First-principles data

Within PBE0-D3(BJ)//ωB97X-D3(BJ), the gas-phase ion-pair formation e⁻ + RuCpMe(CO)2 → RuCp(CO)2⁺ + CH3⁻ + e⁻ (remark: not checked against measurements) is found to have a thermochemical reaction threshold ΔE(0 K) of 9.28 eV.
the gas-phase dissociative electron attachment e⁻ + SiH2(tBu) → SiH(tBu) + H⁻ was studied in PBE0-D3(BJ)//ωB97X-D3(BJ) (remark: not checked against measurements), where its thermochemical reaction threshold ΔE(0 K) equals 2.33 eV.
the gas-phase dissociative electron attachment e⁻ + InH(NMe3) → InH⁻ + NMe3 was studied in B2GP-PLYP-D3(BJ)//ωB97X-D3(BJ) (remark: not checked against measurements), where its thermochemical reaction threshold ΔE(0 K) equals 0.36 eV.
the gas-phase dissociative ionization e⁻ + GeF4(NCMe) → GeF3(NCMe) + F⁺ + 2 e⁻ (NCMe: acetonitrile) was studied in PBE0-D3(BJ)//ωB97X-D3(BJ) (remark: not checked against measurements), where its thermochemical reaction threshold ΔE(0 K) equals 22.49 eV.
Within B2GP-PLYP-D3(BJ)//ωB97X-D3(BJ), the reaction IrO2F(g) + e⁻ → IrO2⁻(g) + F(g) (remark: not checked against measurements) is found to have a thermochemical reaction threshold ΔE(0 K) of 0.69 eV.
the gas-phase dissociative ionization e⁻ + Al(C5Me5) → Al + C5Me5⁺ + 2 e⁻ was studied in PBE0-D3(BJ)//ωB97X-D3(BJ) (remark: not checked against measurements), where its thermochemical reaction threshold ΔE(0 K) equals 10.44 eV.
the gas-phase dissociative electron attachment e⁻ + Cu(acac)(PH3) → Cu(PH3) + acac⁻ (acac: acetylacetonato) was studied in ωB97M-V//ωB97X-D3(BJ) (remark: not checked against measurements), where its thermochemical reaction threshold ΔE(0 K) equals 1.58 eV.
the gas-phase dissociative electron attachment e⁻ + Ge(O)Me2 → Ge(O)Me + CH3⁻ was studied in CCSD(T)//ωB97X-D3(BJ) (remark: not checked against measurements), where its thermochemical reaction threshold ΔE(0 K) equals 2.86 eV.
the SbBr2⁺ + NH2⁻ channel in the electron-impact ion-pair dissociation of gas-phase SbBr2(NH2) was studied in B2GP-PLYP-D3(BJ)//ωB97X-D3(BJ) (remark: not checked against measurements), where its thermochemical reaction threshold ΔE(0 K) equals 10.16 eV.
Within r2SCAN-D4//ωB97X-D3(BJ), the gas-phase dissociative ionization e⁻ + GaMe2(iBu) → GaMe2 + iBu⁺ (rearranged) + 2 e⁻ (remark: not checked against measurements) is found to have a thermochemical reaction threshold ΔE(0 K) of 9.31 eV.
the gas-phase dissociative ionization e⁻ + Al(vinyl) → Al⁺ + C2H3 + 2 e⁻ was studied in ωB97M-V//ωB97X-D3(BJ) (remark: not checked against measurements), where its thermochemical reaction threshold ΔE(0 K) equals 9.15 eV.
Within B2GP-PLYP-D3(BJ)//ωB97X-D3(BJ), the gas-phase dissociative electron attachment e⁻ + PtMe2(cod) → PtMe(cod) + CH3⁻ (cod: 1,5-cyclooctadiene) (remark: not checked against measurements) is found to have a thermochemical reaction threshold ΔE(0 K) of 3.12 eV.